optB88-vdW//rev-vdW-DF2 run on NH on CoAl(110) with mixed Al/Co termination, 0.91 nm² cell (remark: not checked against measurements; the surface itself rearranges; may be far too high, as forms that rebuild the surface were set aside) finished: mean formation energy per adsorbate at 15.4 per nm², against NH3(g) and H2(g) = 0.31 eV
r²SCAN-D4/SMD//B3LYP-D4 run on aqueous-phase germanium–oxygen bond cleavage by HCl in germanium modeled as the GeH2(GeH3)–OH cluster, 3 further explicit waters, etchant at 1 mol/L, its parts already together, associative path (remark: this method missed its lab check) finished: ΔG of the reactant complex vs. separated reactants (25 °C) = 12.4 kJ mol⁻¹, ΔG‡(TS1) relative to separated reactants (Ge–Cl formation + 2 H transfers, 25 °C) = 24.2 kJ mol⁻¹, Gibbs free energy of the intermediate (adduct) relative to the separated reactants at 25 °C = 2.6 kJ mol⁻¹, ΔGPC relative to isolated reactants (T = 25 °C) = 3.7 kJ mol⁻¹
r2SCAN run on hexagonal Ru (ruthenium) (space group P6_3/mmc), Sb substituting for Ru at the I1 intrinsic stacking fault on (0001) finished: Bader charge on Sb at the site closest to the fault plane = 0.36 e, nearest-neighbour distance of Sb at the site closest to the fault plane = 2.729 Å, QTAIM charge of Sb at a site remote from the fault = 0.43 e, dNN(Sb) far from the fault = 2.705 Å, relaxation volume far from the fault = 5.9 Å³
CCSD(T)//ωB97X-D3(BJ) run on gaseous Ru(OH), name: hydroxoruthenium (remark: not checked against measurements) finished: ionization energy without geometry relaxation = 7.67 eV, AIE = 7.59 eV
DD-r²SCAN run on ZnO (zinc oxide), Mn_{Zn}, net spin 3 μB at charge +2 and 4 μB at charge +1 (remark: from an extrapolated curve; such values missed their lab check) finished: structural relaxation energy of the q = +2 state from the atomic positions of the q = +1 state = 1.00 eV, Huang–Rhys S of the final charge state +2 after a vertical transition at the geometry of charge state +1 = 20
CCSD(T)//ωB97X-D3(BJ) run on reaction HCOOH(g) + e⁻ → HCO⁺(g) + OH(g) + 2e⁻, parent molecule: formic acid finished: thermochemical threshold at 0 K = 12.73 eV
r²SCAN+rVV10 run on a single Co adatom on Co(0001) with Bi in a quarter of its top layer (remark: this method missed its lab check on metal adatoms; the adatom is metastable, as it's lower once it enters or rearranges the surface; the added element's arrangement is assumed) finished: energy of adsorption from the free atom (negative for stable adsorption) = -3.395 eV
PBEsol ΔSCF on r²SCAN+rVV10 geometries run on F/Si(100)-(2×1) (1 ML, one F per dimer atom), C atom (in C7H5CoO2; bonded to O and Co, and to Si of the surface) of reacted CoCp(CO)2 (inserted into a surface Si-Si bond), coverage 0.85 per nm² (remark: its lab check passed, but had no case like this; other products may be lower) finished: C 1s core-electron binding energy (CEBE) from the adsorbate-free substrate's vacuum level on a scale anchored to one measured line = 290.89 eV
transition-state theory on rev-vdW-DF2//r²SCAN+rVV10 run on hydroxylated monoclinic ZrO2(-111), with 4.5 bridging OH per nm², carrying the product of MoCl5 → MoCl4* + Cl*, H2 adsorbed, 1.33 nm² cell, gas at 10 Pa (remark: not checked against measurements; the precursor's own reaction is doubtful; the reference surface relaxed to a lower form) finished: base-10 logarithm of the equilibrium fractional coverage of the intact adsorbate at 250 °C, without reactions = -8.0
transition-state theory on optB88-vdW//r²SCAN+rVV10 run on Cu native-oxide surrogate, Cu2O(100) with 5.6 bridging OH per square nanometer, reaction O-H* + HfCpCl3 → O-HfCl3* + CpH (HfCpCl3 = trichloro(cyclopentadienyl)hafnium), 1.43 nm² cell, gas at 10 Pa (remark: r2SCAN+rVV10 missed its lab check on sticking probabilities; includes a rearrangement of the surface; with estimated vibrations) finished: decadic logarithm of the rate coefficient in s⁻¹ for reaction out of the adsorbed state at 250 °C = 5.2
r2SCAN run on slab of Si0.5Ge0.5(100)-(2×1) with each dimer atom capped by a single H and HCl subsequently added at an areal density of 2.4 nm⁻², recoil ejection of GeH2 from the surface, kick along the outward normal to the group GeH2 as a whole, which has 2 Ge-Ge bonds to the surface and whose Ge lies 3.11 Å below the highest atom, 1.22 nm² cell at 0 K finished: mean length of its Ge-Ge bonds to the surface (before the kick) = 2.41 Å, mean Ge-H bond length within the group (before the kick) = 1.54 Å, total Bader charge of the group before recoil = 0.02 e
LAK ΔSCF on r²SCAN geometries run on amorphous InGaZnO4, Ga atom (neighbours O at 1.83, 1.86, 1.87, 2.04 and 2.06 Å; nearest metal Ga at 2.82 Å), defect-free, quenched sample 3 (remark: not checked against measurements; a learned potential made the glass) finished: core-electron binding energy shift ΔCEBE of Ga 2p from the Ga mean in the defect-free film = -0.23 eV
DD-r²SCAN run on beta-silicon nitride (space group P6_3/m), (O_{N} + O_{N}) complex, in its lowest form at each charge (remark: not checked against measurements) finished: lowest principal elastic dipole moment at charge 0 (positive sign: defect expands the lattice) = 1.9 eV, intermediate eigenvalue of the elastic dipole tensor in charge state 0 (positive for lattice expansion) = 12.0 eV, highest principal component of the elastic dipole tensor, P_max (charge state 0, positive for expansion of the host) = 21.3 eV
r2SCAN run on cubic Cu (copper) (space group Fm-3m), He_{i}, another low site, He next to 6 Cu, 1.79 Å from the nearest ideal Cu site (remark: not checked against measurements) finished: ZPE-uncorrected site energy measured from the r2SCAN-preferred helium site (4-fold coordinated by copper) = 0.05 eV
HSE06 (partly with r²SCAN force constants) + T-matrix and Boltzmann transport run on alpha-alumina (space group R-3c), Ge_{Al}, charge -1, no free-carrier scattering, 1e20 defects/cm³, averaged over directions (remark: the same calculation in r2SCAN missed its lab check on dopants that give free carriers; the defect's scattering is probably a little low) finished: lattice thermal conductivity at room temperature with defect scattering from force-constant changes only = 30.3 W/(m·K)
ωB97M-V//ωB97X-D3(BJ) run on anion dissociation (PtOCl2⁻ → PtCl2⁻ + O, gas phase) (remark: not checked against measurements) finished: E_diss at 0 K = 2.61 eV
TASK run on O vacancy near the interfaces of HfO2 over SiO2 on Si(001), 2.7 Å into the amorphous HfO2 from interface 2, the first interface of SiO2 with HfO2, at a site bonded to 3 Hf (remark: one site in one model; a lower structure may be missing; the same calculation in HSE06 missed its lab check) finished: defect level (+2/+1) above EV of silicon = 0.46 eV
a mean-field microkinetic model on r²SCAN+rVV10//rev-vdW-DF2 (worse than guessing on published processes) run on thermal ALD of molybdenum films on Mo(321) from MoF6, with Al(CH3)3 as the second reactant, doses: 10 Pa for 2 s then 100 Pa for 10 s, with 5 s purges (remark: this model missed its lab check; every site acts as a step edge in the model; saturation is unsure, as dense layers rebuild the surface; no growth of Mo, with solid C favoured; that may be false, as this functional puts deposition too far uphill; not yet steady) finished: net Mo atom uptake per ALD cycle at 200 °C = 0.00 atoms/nm²
HISS run on monoclinic hafnium oxide, Rh_{i}, net spin 1 μB at charge 0 and 0 μB at charge -1 (remark: one charge is never the lowest (negative U); a lower electronic state was found; the host also self-traps holes; such values missed their lab check) finished: vertical photoluminescence energy for hole capture at charge -1 = 3.63 eV
CCSD(T)//ωB97X-D3(BJ) run on Al(CH3)2Cl + Si2H6 → AlH(CH3)Cl + CH3SiH2SiH3 (gas-phase ligand exchange) (remark: not checked against measurements) finished: activation enthalpy at 298 K relative to the separated reactants on the singlet surface = 99.1 kJ mol⁻¹
B2GP-PLYP-D3(BJ)//ωB97X-D3(BJ) run on gas-phase dissociative ionization e⁻ + CuH(hfac) → CuH⁺ + hfac + 2 e⁻, hfac: hexafluoroacetylacetonato (remark: not checked against measurements) finished: thermochemical threshold at 0 K = 12.39 eV
RPBE//rev-vdW-DF2 run on CCHCHC* dissociation into CHCHC* and C* on Rh(111) (remark: not checked against measurements) finished: ΔE of reaction with adsorbates at infinite separation = 0.59 eV
RPBE on rescaled rev-vdW-DF2 geometries run on substitutional Ta at the Zr site 4.6 Å below the Si-terminated ZrSi2(021) surface, axes c < a < b (remark: the same calculation in rev-vdW-DF2 missed its lab check on pure metals) finished: ΔE_sub (Ta from Ta(s), Zr to Zr(s)) = 1.01 eV
HSE06 on r²SCAN geometries run on amorphous In-Ga-Zn-O (In:Ga:Zn = 2:1:1), Zn atom (bonded to 4 O at 1.91 to 2.05 Å), defect-free, quenched sample 4 (remark: such values missed their lab check; a learned potential made the glass) finished: C_Q(⁶⁷Zn) = 31.6 MHz
HSE06 run on interstitial C near the interface of SiO2 on the polar faces of 4H-SiC, 1.0 Å into the amorphous SiO2 from interface 1, the Si face, (0001), of 4H-SiC against SiO2, bonded to 1 H + 1 O + 1 Si at charge +2, bonded to 1 O + 3 Si at charge -2 (remark: one site in one model; the defect moves or rebonds away from this site) finished: total spin moment in charge state +1 = 1 μB, nearest-neighbor distance of the C atom, to H, charge state +1 = 1.096 Å, q_IAO(C), charge state +1 = -0.31 e, largest Hirshfeld atomic magnetic moment, on C, in charge state +1 = 0.45 μB
ωB97M-V//r²SCAN+rVV10 run on WF6 adsorbed on bare InP(110), coverage 0.68 per nm², intact (remark: the same calculation in r2SCAN+rVV10 missed its lab check) finished: energy of adsorption, negative when adsorption is favorable = -0.84 eV
ωB97X-D3(BJ) run on gaseous Ru(Me-amd)(CO)⁻, triplet, anion of: carbonyl(N,N'-dimethylacetamidinato)ruthenium finished: length of the shortest bond between central Ru and ligand N = 2.220 Å, maximum Ru–N distance (central atom to ligand) = 2.226 Å, r(Ru-C) (center to ligand) = 1.800 Å, smallest carbon–ruthenium–nitrogen angle = 117 °, largest ∠C–Ru–N = 176 °, angle between two Ru–N bonds = 60 °
a collision-limit estimate on CCSD(T)//PBE0-D3(BJ) run on gas-phase reaction WOF4(NMe3) → WOF4 + NMe3 (remark: not checked against measurements) finished: common logarithm of an upper bound on the high-pressure-limit rate constant in s⁻¹ at 200 °C = 4.8, common logarithm of an upper bound on the high-pressure-limit rate constant in s⁻¹ at 300 °C = 7.1, common logarithm of an upper bound on the high-pressure-limit rate constant in s⁻¹ at 400 °C = 8.7
HISS + transition-state theory with r²SCAN prefactors run on oxygen vacancy in amorphous Ga–Zn–O (Ga:Zn = 5:1), mean over samples (remark: a learned potential made the glass; not checked against measurements) finished: lg(D / cm² s⁻¹) at 100 °C, Fermi level at EC, with trapping at charge 0 = -42.3, lg(D / cm² s⁻¹) at 200 °C, Fermi level at EC, with trapping at charge 0 = -33.5, lg(D / cm² s⁻¹) at 300 °C, Fermi level at EC, with trapping at charge 0 = -27.7, lg(D / cm² s⁻¹) at 400 °C, Fermi level at EC, with trapping at charge 0 = -23.7
RPBE//rev-vdW-DF2 run on reaction Ni(CO)4* → Ni(CO)3* + CO* on Al/Ni-terminated NiAl(110) precovered with 6.4 CO per nm², 0.94 nm² cell (remark: the reactant is unbound in this method, so this means little) finished: activation energy (Ea) relative to the adsorbed reactant state = 1.80 eV
r²SCAN+rVV10 run on m-phase Hf0.5Zr0.5O2 (P21/c) with a titanium content of 12.5% of all cations, clamped to the polar phase's (001) plane at +2% biaxial strain, in its own lowest orientation, one quasi-random Hf14Zr14Ti4O64 cell finished: effective coordination of Ti atoms = 5.8, average length of bonds to Ti = 2.006 Å, effective coordination of Hf atoms = 6.7, average length of bonds to Hf = 2.121 Å, effective coordination of Zr atoms = 6.6, average length of bonds to Zr = 2.131 Å
B2GP-PLYP-D3(BJ)//ωB97X-D3(BJ) run on electron-impact cracking of TaF5(C2H4) gas to TaF4(C2H4)⁺ + F + 2e⁻ (remark: not checked against measurements) finished: thermochemical threshold at 0 K = 12.96 eV